Calculated properties

Si4C3Ge (Pm) by DFT (LDA) (remark: doubtful: it includes the strain energy of another functional's geometry) => ΔHf 0.11 eV per atom
La6Co2N (C2/m), (110) surface, 11.2 Å film by DFT-r2SCAN => work function φ 2.49 eV
Ga7AlN5As3 (Cm) by DFT-r2SCAN => DOS within ~0.4 eV of EF 0.076 states/eV per atom
Hf3Zr2S6Se4 (P3m1), neutral O interstitial, 45-atom cell, from the pure elements by rVV10 => defect formation enthalpy ΔHf -1.86 eV
TaNb2W3C3 (P3m1), neutral missing W atom (v_W) (site 1 of 3), 36-atom simulation cell, with respect to the elemental phases by DFT-r2SCAN => defect formation enthalpy ΔHf 3.44 eV
ordered In0.5Ga0.5BAs2 (P1), (010) face, thickness t = 7.4 Å by SevenNet-0 (machine-learned potential) => E_surf 0.34 J m⁻²
ordered Ag2Cd0.5Hg0.5SiSeTe3 (Cm) by DFT-HSE06 => mixing energy relative to Ag2CdSiSeTe3 and Ag2HgSiSeTe3 in the P1 structure 0.242 meV per atom
InAlS2Se (Cmc21), nanosheet, thickness of 2 layers by revTPSS => CBM depth below vacuum 4.50 eV